band alignment (HSE06, as a correction to r2SCAN) run on (1 1 1) I2 O6 Sr1 surface in Pa-3, against: SiC (remark: about 2.1 eV less on a face of like energy) finished: barrier for holes from cubic SiC by HSE06 = 0.79 eV, limiting barrier from cubic SiC by HSE06 = 0.79 eV